{"compound": "trigonal Te2Se", "space_group": "P-3m1", "method": "DFT (r2SCAN)", "E_f [eV atom⁻¹]": 0.10}
{"compound": "orthorhombic KO2 (potassium superoxide)", "space_group": "Immm", "experiment": "KO2 (I4/mmm): formation enthalpy -68 kcal/mol (298 K)", "method": "DFT (r2SCAN)", "E_f [eV atom⁻¹]": -0.95}
{"compound": "orthorhombic strontium tantalum oxide (SrTa6O16)", "space_group": "Amm2", "method": "DFT (r2SCAN)", "E_f [eV atom⁻¹]": -3.17}
{"compound": "orthorhombic LaO4", "space_group": "Pcca", "method": "DFT (r2SCAN)", "E_f [eV atom⁻¹]": -1.74}
{"compound": "orthorhombic tantalum molybdenum gallium boride (TaMoGaB2)", "space_group": "Pmmn", "method": "DFT (r2SCAN)", "E_f [eV atom⁻¹]": -0.55}
{"compound": "tetragonal calcium cobalt nitride (CaCoN)", "space_group": "P4/mmm", "method": "DFT (r2SCAN)", "E_f [eV atom⁻¹]": -0.69}
{"compound": "trigonal sodium lithium zirconium nitride (NaLiZr4N6)", "space_group": "P3_112", "method": "DFT (r2SCAN)", "E_f [eV atom⁻¹]": -1.61}
{"compound": "trigonal intermetallic PtAu2", "space_group": "P-3m1", "method": "r2SCAN+D4", "E_f [eV atom⁻¹]": 0.01}